Simulation summary

When MoO2Br2 adsorbed on a full inhibitor layer of acetic acid (bound by AcOH → C2H3O* + O* + ½ H2; 3.9 per nm²), less one molecule per cell, on clean (110) surface of molybdenum (1.54 nm² cell) is calculated with r2SCAN+rVV10, the shortest distance from the molecule's O to the surface's Mo is 2.06 Å, the shortest distance from the molecule's Mo to an inhibitor's O is 2.09 Å, the height of the precursor's Mo above the undisturbed layer's top heavy atom is -0.4 Å and the net Bader charge of the adsorbed molecule is -0.79 e.